DFT results

LDA run on tetragonal SnGe2 in I4_1/amd, #141 finished: atomic volume = 25.4 Å³/atom
r2SCAN run on tetragonal TaGeSb in P4/nmm, #129 finished: atomic volume = 19.1 Å³/atom